Computed values

r²SCAN gives Ba$_{5}$Ta$_{4}$O$_{15}$ in P$\bar{3}$m1 (remark: of the electrons alone, at long wavelengths) a refractive index of 2.10 and a birefringence of 0.111.
HSE06+D3 predicts that BiTeI in P3m1 (remark: of the electrons alone, at long wavelengths) has a refractive index of 3.44 and a birefringence of 0.618.
As measured, SrCl2 (Fm-3m) has a refractive index of 1.65 (at 589 nm). r2SCAN+rVV10 predicts that fluorite-type SrCl$_{2}$ (remark: of the electrons alone, at long wavelengths) has a refractive index of 1.68 and a birefringence of 0.000.
When Ca3Al2Si3O12 (Ia-3d) is measured, the refractive index is 1.744 (grossular garnet, single crystal, at 589 nm). RPBE predicts that Ca$_{3}$Al$_{2}$Si$_{3}$O$_{12}$ garnet (remark: of the electrons alone, at long wavelengths) has a refractive index of 1.79 and a birefringence of 0.000.